Computed values

## CsRbPbSnBi₂ (P2₁2₁2₁)
HSE results
computed band-gap energy: 1.31 eV

## ScTa₂CN₂ (R3̄m)
r²SCAN results
mass density: 11.39 g/cm3
E_compound − E_competing phases: 63 meV per atom
cohesive energy per atom: 7.60 eV/atom
DOS at E_F: 0.41 per eV per atom

## HgZn₂ (Fd3̄m)
r2SCAN+rVV10 results
mass density: 10.85 g/cm3
cohesive energy per atom: 1.25 eV/atom
DOS at E_F: 0.302 per eV per atom

## BaGe₂ (barium digermanide) (P3̄m1), spin-orbit: if heavy
r2SCAN with the coupling to phonons results
electronic heat capacity coefficient calculated with r2SCAN, after any correction for spin-orbit interaction: 0.79 mJ/(mol K²)

## Cs₂ZnO₂ (Ibam), temperature: 900, bands: hse06, carriers: electrons, doping: 19
r2SCAN's bands fitted to HSE06's (with spin-orbit coupling) results
bandgap of the input band structure (HSE06 with SOC): 3.60 eV

## Ni₅SnTe₂ (I4/mmm)
r2SCAN+rVV10 results
shear modulus μ: 37 GPa
tensile modulus: 91 GPa

## DyMgPdAg (110) (F4̄3m)
r²SCAN results
surface energy: 1.03 J/m²

## CuAlF₅ (C2/c)
r2SCAN+U+rVV10 results
lowest optic-mode frequency ω_opt,min: 44 cm-1

## chalcopyrite CuBSe₂
PBEsol, with HSE06's band energies results
weighted hole mobility μ(m*_DOS/m_e)^(3/2): 330 cm2/V·s
basal-plane hole mobility (tetragonal, trigonal or hexagonal crystal): 650 cm2/V·s

## Sc₄AlO₃ (101̄0) (P6₃/mmc)
r²SCAN results
surface energy: 1.27 J/m²

## SiO₂ (silicon(IV) oxide) (I4̄2d), temperature: 300
Boltzmann equation in PET-MAD, on a structure that the potential relaxed and DFT didn't results
isotropic average of the lattice thermal conductivity κ_l at 300 K from MLP-based BTE calculations: 13.08 W m⁻¹ K⁻¹
largest principal value of the lattice thermal conductivity tensor at 300 K (machine learning interatomic potential, phonon BTE): 14.06 W m⁻¹ K⁻¹
lowest directional lattice thermal conductivity at 300 K from the Boltzmann transport equation with a machine-learning interatomic potential: 11.10 W m⁻¹ K⁻¹
κ_L anisotropy (max/min) at 300 K from the phonon BTE with an ML potential: 1.27
κ_L,avg (300 K, isotopically pure, BTE, MLIP): 13.10 W m⁻¹ K⁻¹
mean ratio of phonon linewidth to phonon frequency at 300 K from the Boltzmann equation with MLIP force constants: 2.44 %
experiment: SiO2 (amorphous, vitreous silica): thermal conductivity = 1.38 W/(m K) (298 K)

## Zr₉S₂ (P2₁/c)
r2SCAN, from the optical spectrum results
plasma frequency ω_p of the free electrons: 1.70 eV

## Cs₂RbBiTe₃ (201) (P2₁3)
r2SCAN+rVV10 results
surface energy: 0.28 J/m²

## HgGeSe₃ (C222₁)
r2SCAN+rVV10 results
K_0: 29 GPa

## HgP2 (P63/mmc)
optB86b-vdW results
mass density: 6.41 g/cm3
E_compound − E_competing phases: 23 meV per atom

## Mg₃WN₄ (Pmn2₁)
r²SCAN results
κ_L along a at 300 K (BTE, r2SCAN): 38.73 W m⁻¹ K⁻¹
b-axis lattice thermal conductivity at 300 K from the Boltzmann transport equation with r2SCAN: 31.68 W m⁻¹ K⁻¹
lattice thermal conductivity along the c axis at 300 K (BTE, r2SCAN): 41.81 W m⁻¹ K⁻¹
phonon MFP at 50% of cumulative κ_L at 300 K from the Boltzmann transport equation with r2SCAN: 207.2 nm
direction-averaged phonon thermal conductivity of the isotopically pure crystal at 300 K from the Boltzmann transport equation with r2SCAN: 38.80 W m⁻¹ K⁻¹
four-phonon scattering fraction for heat-carrying modes at 300 K from the Boltzmann transport equation with r2SCAN: 2.2 %